Calculated properties

Task: estimate the PBEsol result for a diamond-cubic germanium(001) slab (10.0 Å thick hydrogen-passivated film).
Answer: centre-to-centre vertical distance between the film's highest and lowest atoms other than hydrogen 8.427 Å and minimum interatomic distance excluding H atoms 2.442 Å

Q: What does PBE+D3(BJ) give for β-gallium selenide (P6₃/mmc)?
A: The a-axis length is 3.776 Å, the lattice constant c is 15.96 Å, the D_calc is 5.009 g cm⁻³, the average nearest-neighbor distance is 2.466 Å and the avg. interlayer spacing is 7.981 Å.
In experiments on it, a = 3.749, c = 15.907 Å and the density is 5.03 g/cm³ (hexagonal).

Task: estimate the LAK result for a PbSnTe₂(110) slab (P4/mmm) (6.4 Å thick film).
Answer: valence band maximum below the vacuum level 4.09 eV

Task: estimate the PBEsol result for the (010) surface of Si2As2O (Cmc21) (6.3 Å film).
Answer: valence band maximum below the vacuum level 5.11 eV

Task: estimate the PBE result for a titanium monoboride(001) slab (Pnma) (6.8 Å thick film).
Answer: work function 3.63 eV

Q: What does vdW-DF give for a neutral S vacancy in Hf2SSeTe2 (P3m1) (24-atom cell, from the pure elements) (remark: doubtful: it includes the strain energy of another functional's geometry)?
A: The defect formation energy is 4.71 eV.

Q: What does PBEsol give for the point defect Al_{Y}× in AlN₃ScY (P3m1) (24-atom supercell, elemental reference states)?
A: The defect formation energy is 1.47 eV.

Q: What does PBE give for the (11-20) surface of GaAlAsSb (P3m1) (4.2 Å film)?
A: The calculated E_gap is 1.65 eV.

Q: What does PBEsol give for an isolated sheet of Hf₃S₅Se?
A: The valence band maximum below the vacuum level is 6.28 eV.

Task: estimate the PET-OMat-S (machine-learned potential) result for an isolated sheet of cerium tritelluride (Cmcm) (1L nanosheet) (remark: doubtful: it includes the strain energy of another functional's geometry).
Answer: enthalpy of formation -0.98 eV/atom

Q: What does AM05 give for the point defect V_{N}× (site 1 of 4) in Hf₈N₅ (P-4m2) (26-atom host supercell, Hf-rich regime) (remark: doubtful: it includes the strain energy of another functional's geometry)?
A: The defect formation energy is 0.14 eV.

Q: What does PBEsol give for the point defect V_{Cu}× in fcc copper (27-atom supercell, elemental reference states)?
A: The defect formation energy is 1.17 eV.
Measurements on Cu (fcc, Fm-3m) find a vacancy formation energy of 1.27 eV (monovacancy, quenching).

Task: estimate the PBEsol result for the point defect V_{Si}× (site 4 of 4) in Ge₂Si (P3m1) (48-atom host supercell).
Answer: calculated E_gap (HOMO-LUMO) 0.000 eV

Q: What does PBE give for a slab cut parallel to the (11-20) plane of ordered Cd₀.₅Hg₀.₅Te (film thickness ~7 Å, {110}-oriented with respect to the parent cubic axes, Se in place of the outermost Te)?
A: The electron affinity is 4.69 eV.

Task: estimate the rev-vdW-DF2 result for the point defect Se_{Ge}× in a sheet of GeSb₂Se₄ (28-atom host supercell) (remark: doubtful).
Answer: electron affinity 4.81 eV

Task: estimate the PBEsol result for a zinc telluride(110) slab (F-43m) (10.7 Å thick film).
Answer: surface formation energy 0.34 J m-2
In experiments on it, the surface energy is 0.56 J/m² ((110) face, fracture energy, fracture experiments).

Task: estimate the EAM (force field) result for Al₄AuCu (I422).
Answer: atomic volume 17.3 A^3/atom

Task: estimate the PBEsol result for Ge substituting for In (site 2 of 5) in In5PAs4 (Cm) (1 in 15).
Answer: a-axis length 7.420 Å, lattice parameter b 4.279 Å, lattice constant c 17.51 Å, average distance from the dopant site to its 4 nearest neighbors 2.516 Å and relative variation of the volume per atom -0.660 %

Q: What does PBE give for the point defect V_{O}× (site 2 of 2) in BaNb₂O₆Pb (P4/mmm) (30-atom host supercell)?
A: The mean radial displacement of the defect's first coordination shell (positive outward) is 0.026 Å and the greatest distance moved by any host atom is 0.494 Å.

Q: What does PET-OMat-S (machine-learned potential) give for ordered Zr₀.₅Ti₀.₅Ge₀.₅Si₁.₅ (C2)?
A: The atomic volume is 16.0 A^3/atom.

Q: What does PBEsol give for the point defect Sr_{Ba} in ThCr2Si2-type As₂BaRh₂ (I4/mmm) (substituted fraction x = 1/5)?
A: The electronic density of states near the Fermi level (within about 0.4 eV) is 0.643 states/eV per atom.

Q: What does r2SCAN give for an Al₆NiPt₂Ru₃(010) slab (Cmmm) (12.8 Å thick film)?
A: The work function is 4.87 eV.

Q: What does PBE+rVV10L give for the (100) surface of α-PbO2-type SnO2 (Pbcn) (7.2 Å film) (remark: doubtful: it includes the strain energy of another functional's geometry)?
A: The surface formation energy is 1.73 J m-2.

Q: What does PBEsol give for a CeFeSi(100) slab (P4/nmm) (8.0 Å thick film)?
A: The magnetic moment is 0.00 μB per atom.

Q: What does LAK give for GeIrPd (P4/nmm)?
A: The electronic density of states near the Fermi level (within about 0.4 eV) is 0.545 states/eV per atom.

Q: What does AM05 give for CoRu₃ (Pm-3m)?
A: The electronic density of states near the Fermi level (within about 0.4 eV) is 1.178 states/eV per atom.

Q: What does SevenNet-l3i5 (machine-learned potential) give for Ga2LuInO6 (R3) (remark: doubtful: the cell and its end members may not have kept one structure)?
A: The alloy formation enthalpy from the R3 parent compounds GaLuO₃ and GaInO₃ is 5.593 meV/atom.

Q: What does PBE+D3 give for an isolated sheet of silicon disulfide?
A: The electron affinity is 3.17 eV.

Q: What does PBEsol+D3 give for a calcium carbide-I(110) slab (8.1 Å thick film)?
A: The calculated E_gap is 1.47 eV.

Q: What does SCAN give for a CrB-type GeY(010) slab (21.5 Å thick film)?
A: The work function is 2.62 eV.

Q: What does LDA give for an isolated sheet of ordered In₀.₅Ga₀.₅Se (P3m1) (1L nanosheet) (remark: doubtful: it includes the strain energy of another functional's geometry)?
A: The enthalpy of formation is -0.46 eV/atom.

Q: What does PBE give for ordered Mg₀.₃₇₅Zn₀.₆₂₅S (Pm) (remark: doubtful: it includes the strain energy of another functional's geometry)?
A: The enthalpy of formation is -1.01 eV/atom.